Computed values

r²SCAN+rVV10 predicts that antipolar orthorhombic (Pbca) ZrO2 with Ba on 6.25% of the cation sites and Nb on 12.5% of the cation sites (stress-free, one quasi-random Zr26Nb4Ba2O64 cell) has a Q_Bader(Nb), mean of 2.86 e, a Q_Bader(Zr), mean of 2.68 e, a Q_Bader(Ba), mean of 1.54 e and a Q_Bader(O), mean of -1.32 e.